Within rev-vdW-DF2, an ordered monolayer of the carboxylic acid C7H6O2 (R-COOH → RCOO* + ½ H2, R = phenyl) on bare Ru(0001) (3.17 molecules per nm², 1 per cell) (remark: not checked against measurements) is found to have a reaction energy per molecule (from the uncoated surface and the gas, negative if favourable) of -1.59 eV, a reaction energy per area (from the uncoated surface and the gas, negative if favourable) of -5.1 eV/nm² and a work function of the uncoated surface of 5.35 eV. An ordered monolayer of the carboxylic acid C7H6O2 (R-COOH → RCOO* + ½ H2, R = phenyl) on bare (100)-oriented TiN surface (coverage 4.48 molecules nm⁻², 2 per surface cell) was studied in r²SCAN+rVV10 on rev-vdW-DF2 geometries (remark: not checked against measurements), where its reaction energy per molecule (from the uncoated surface and the gas, negative if favourable) equals -2.88 eV and its work function of the uncoated surface equals 2.79 eV. Within rev-vdW-DF2, an ordered monolayer of the phosphonic acid C12H27O3P (R-PO(OH)2 → RPO3H* + H*, R = dodecyl, H* on a surface anion) on bare monoclinic HfO2(001) (2.53 molecules per nm², 2 per cell) (remark: not checked against measurements; protons moved, so the layer isn't quite the equation's product; includes a rearrangement of the surface) is found to have a reaction energy per molecule (from the uncoated surface and the gas, negative if favourable) of -4.59 eV and a reaction energy per area (from the uncoated surface and the gas, negative if favourable) of -11.6 eV/nm². An ordered monolayer of the carboxylic acid C19H38O2 (R-COOH → RCOO* + ½ H2, R = octadecyl) on (111) face of bare copper (coverage 4.55 molecules nm⁻², 1 per surface cell) was studied in rev-vdW-DF2 (remark: not checked against measurements), where its reaction energy per molecule (from the uncoated surface and the gas, negative if favourable) equals -2.06 eV, its reaction energy per area (from the uncoated surface and the gas, negative if favourable) equals -9.4 eV/nm² and its work function of the uncoated surface equals 5.07 eV. Within BEEF-vdW on rev-vdW-DF2 geometries, an ordered monolayer of the carboxylic acid C7H6O2 (R-COOH → RCOO* + ½ H2, R = phenyl) on (0001) face of bare cobalt (coverage 4.76 molecules nm⁻², 2 per surface cell) (remark: not checked against measurements) is found to have a reaction energy per molecule (from the uncoated surface and the gas, negative if favourable) of -1.06 eV and a work function of the uncoated surface of 5.14 eV. An ordered monolayer of the thiol C10H5F17S (R-SH → RS* + H*, R = 1H,1H,2H,2H-perfluorodecyl, H* on a surface anion) on clean anatase TiO2(101) surface (coverage 2.07 molecules nm⁻², 2 per surface cell) was studied in r²SCAN+rVV10 on rev-vdW-DF2 geometries (remark: not checked against measurements; protons moved, so the layer isn't quite the equation's product), where its reaction energy per molecule (from the uncoated surface and the gas, negative if favourable) equals -1.69 eV. Within rev-vdW-DF2, an ordered monolayer of the silanetriol C6H8O3Si (O-H* + R-Si(OH)3 → O-Si(OH)2R* + H2O, R = phenyl) on β-Si3N4(0001) surface bearing 6.0 OH and 6.0 NH per square nanometer (coverage 4 molecules nm⁻², 2 per surface cell) (remark: not checked against measurements; the silanes aren't cross-linked) is found to have a reaction energy per molecule (from the uncoated surface and the gas, negative if favourable) of -0.77 eV and a reaction energy per area (from the uncoated surface and the gas, negative if favourable) of -3.1 eV/nm². Within r²SCAN+rVV10 on rev-vdW-DF2 geometries, an ordered monolayer of the amine C6H7N (R-NH2 → RNH2*, R = phenyl) on (110) face of bare tungsten (coverage 4.72 molecules nm⁻², 2 per surface cell) (remark: not checked against measurements) is found to have a reaction energy per molecule (from the uncoated surface and the gas, negative if favourable) of -1.17 eV and a work function of the uncoated surface of 5.02 eV. An ordered monolayer of the phosphonic acid C12H24F3O3P (R-PO(OH)2 → RPO3H* + ½ H2, R = 12,12,12-trifluorododecyl) on (110) face of bare molybdenum (coverage 4.77 molecules nm⁻², 1 per surface cell) was studied in r²SCAN+rVV10 on rev-vdW-DF2 geometries (remark: not checked against measurements), where its reaction energy per molecule (from the uncoated surface and the gas, negative if favourable) equals -4.10 eV and its work function of the uncoated surface equals 4.76 eV. Within optB88-vdW on rev-vdW-DF2 geometries, an ordered monolayer of the thiol C10H5F17S (R-SH → RS* + ½ H2, R = 1H,1H,2H,2H-perfluorodecyl) on (110) face of bare tantalum (coverage 2.61 molecules nm⁻², 1 per surface cell) (remark: not checked against measurements) is found to have a reaction energy per molecule (from the uncoated surface and the gas, negative if favourable) of -3.83 eV. An ordered monolayer of the carboxylic acid C12H24O2 (R-COOH → RCOO* + H*, R = undecyl, H* on a surface anion) on bare Cu2O(111) (4.84 molecules per nm², 3 per cell) was studied in BEEF-vdW on rev-vdW-DF2 geometries (remark: not checked against measurements; a non-stoichiometric surface may be more stable; not every molecule is bonded to the surface; protons moved, so the layer isn't quite the equation's product; includes a rearrangement of the surface), where its reaction energy per molecule (from the uncoated surface and the gas, negative if favourable) equals -1.73 eV. Within rev-vdW-DF2, an ordered monolayer of the phosphonic acid C18H39O3P (R-PO(OH)2 → RPO3H* + ½ H2, R = octadecyl) on (111) face of bare gold (coverage 4.58 molecules nm⁻², 1 per surface cell) (remark: not checked against measurements; without the herringbone reconstruction) is found to have a reaction energy per molecule (from the uncoated surface and the gas, negative if favourable) of -1.89 eV, a reaction energy per area (from the uncoated surface and the gas, negative if favourable) of -8.7 eV/nm² and a work function of the uncoated surface of 5.44 eV. An ordered monolayer of the alcohol C10H5F17O (R-OH → RO* + H*, R = 1H,1H,2H,2H-perfluorodecyl, H* on a surface anion) on alpha-phase Al2O3 with a clean exposed (0001) plane (coverage 3.41 molecules nm⁻², 2 per surface cell) was studied in r²SCAN+rVV10 on rev-vdW-DF2 geometries (remark: not checked against measurements), where its reaction energy per molecule (from the uncoated surface and the gas, negative if favourable) equals -2.78 eV. Within rev-vdW-DF2, an ordered monolayer of the thiol C12H26S (R-SH → RS* + H*, R = dodecyl, H* on a surface anion) on bare rutile SnO2(110) (3.11 molecules per nm², 2 per cell) (remark: not checked against measurements; sensitive to the slab's thickness) is found to have a reaction energy per molecule (from the uncoated surface and the gas, negative if favourable) of -2.71 eV and a reaction energy per area (from the uncoated surface and the gas, negative if favourable) of -8.4 eV/nm².